baddeleyite-type hafnium(IV) oxide, Nᵢ–Hᵢ center, μ_tot(q = +2) = 0 μB, μ_tot(q = +1) = 1 μB, q = +2 in a metastable atomic configuration by HISS (remark: one charge is never the lowest (negative U); such values missed their lab check) → ΔE_rel at q = +2, initial geometry q = +1 2.89 eV
α-quartz silicon(IV) oxide, Hᵢ–As_Si center, total spin moment of 0 μB in the 0 charge state and 1 μB in the -1 charge state by HSE06 (remark: it has rearranged away from the named sites; one charge is never the lowest (negative U); from an extrapolated curve; such values missed their lab check) → ΔE_rel at q = -1, initial geometry q = 0 3.10 eV
β-trisilicon tetranitride, Ti_Si center, total spin moment of 1 μB in the -1 charge state and 2 μB in the -2 charge state by HSE06 (remark: such values missed their lab check) → ΔE_rel at q = -1, initial geometry q = -2 0.77 eV, Huang–Rhys S of the final charge state -1 after a vertical transition at the geometry of charge state -2 16, effective phonon energy at charge -1, -1/-2 configuration coordinate 41 meV, ΔE_rel at q = -2, initial geometry q = -1 0.73 eV, Huang–Rhys S of the final charge state -2 after a vertical transition at the geometry of charge state -1 15, effective phonon energy at charge -2, -1/-2 configuration coordinate 40 meV